[DFT (PBEsol)] intermetallic CoCuIn2 (space group P4/mmm) (remark: not the ground state): formation energy = 0.1 eV per atom